First-principles data

## TiPt12Sn3 [P4/mmm], Ga substituting for Sn (site 1 of 2), 1 in 6
DFT-PBEsol results
substitution energy E_sub: -0.35 eV

## MgHf2Ga9 [No. 123], neutral v_Hf, 24-atom supercell, referenced to the pure elements
hybrid DFT (HSE06) results
remark: doubtful: it includes the strain energy of another functional's geometry
defect formation energy: 1.19 eV

## SrScSb [No. 129], (100) face, thickness t = 6.8 Å
DFT-PBEsol results
WF: 3.25 eV

## V5Cr4 [I4/mmm], (110) surface, 18.4 Å film
DFT-PBEsol results
WF: 4.90 eV

## YRu2GeC [No. 63]
MACE-MPA-0 (machine-learned potential) results
formation energy from the elements: -0.51 eV per atom

## NaLiH2S2 [No. 5], As_S, sublattice concentration 1/8
PBEsol+D3(BJ) results
remark: doubtful: it includes the strain energy of another functional's geometry
substitution energy E_sub: 3.20 eV

## Y3Pt2Ni [No. 123]
DFT-PBEsol results
C33: 173.8 GPa
C44: 39.46 GPa
ν_H: 0.335

## HfTiAsP [No. 164], Sb_As, sublattice concentration 1/8
PET-OMat-S (machine-learned potential) results
substitution energy E_sub: 1.02 eV

## HfRhPtZn [No. 119], Ni_Pt, sublattice concentration 1/8
DFT (r2SCAN) results
DOS near E_F (about ±0.4 eV): 0.292 states/eV per atom

## CoCu3 [No. 12], (010) face, thickness t = 7.4 Å
DFT-PBEsol results
WF: 4.47 eV

## Ga2SSeTe [Cc], (010) surface, 10.3 Å film
sX-LDA results
calculated E_g: 1.37 eV

## Ta2W2Mo3P7 [P3m1], neutral W-on-Mo antisite (site 2 of 3), 56-atom cell, from the pure elements
hybrid DFT (HSE06) results
remark: doubtful: it includes the strain energy of another functional's geometry
defect formation energy: 0.57 eV

## BaBiO3 (barium bismuthate) [No. 146], Ge_Bi (site 2 of 2), sublattice concentration 1/8
DFT (LDA) results
cell spin magnetic moment: 0.999 Bohr magnetons
highest spin moment of any atom: 0.156 Bohr magnetons

## Co2Al5 [No. 194], Pd_Al (next to 6 Al and 6 Co), sublattice concentration 1/20
MACE-MPA-0 (machine-learned potential) results
substitution energy E_sub: 0.07 eV

## Nb4CrFeB4 [No. 83]
DFT-PBEsol results
remark: doubtful
MAE (positive for easy axis): 0.006 meV per atom
uniaxial magnetocrystalline anisotropy constant K_u (positive for easy axis): 0.082 MJ/m³

## InAl3AsSb3 [No. 8]
optPBE-vdW results
remark: doubtful: it includes the strain energy of another functional's geometry
formation energy from the elements: -0.23 eV per atom